* spinel CdIn2O4 (space group Fd-3m), -1.5% biaxial strain in the (001) plane: PET-MAD-S 1.6 (machine-learned potential) energy relative to the unstrained cell 2.624 meV/atom, mean in-plane stress, positive in tension -2.015 GPa
* MnCoPtPd (space group Pmm2, No. 25), -1.5% [100] uniaxial strain: PET-OMat-S (machine-learned potential) energy relative to the unstrained cell 2.007 meV/atom, uniaxial stress, positive in tension -3.075 GPa
* MoReS4, ultrathin sheet, biaxially strained in plane by +1.6%: PBE energy relative to the unstrained cell 4.079 meV/atom, mean in-plane stress, positive in tension 1.115 N/m
* ordered Mg0.2Zn0.8S (space group R3m, No. 160), -1.5% biaxial strain parallel to (0001): r²SCAN energy relative to the unstrained cell 4.267 meV/atom, mean in-plane stress, positive in tension -2.306 GPa